Calculated properties

formula, case, method, remark, local spin population from Voronoi analysis [electrons]
monoclinic HfO2, "S_{O}-Ca_{Hf} pair, charge +1, spin 1/2, on the O site with 3 Hf at a mean 2.08 Å, about C1 symmetry, nucleus: S with 1 O at 1.64 Å, 2 Hf at 2.50 to 2.60 Å and 1 Ca at 2.68 Å, part of the defect and with the most spin", DD-PBE0 on HSE06 geometries, this charge is never the stable one, 0.475
4H-SiC, "P_{Si}-P_{C} pair, 4H polytype, charge +1, spin 1/2, on the hexagonal site of C and the quasi-cubic site of Si, about Cs symmetry, nucleus: Si with 4 C at 1.87 to 1.91 Å, 3.11 Å from the atom with the most spin, mean of 2 alike", PBEsol on HSE06 geometries, this charge is never the stable one, 0.014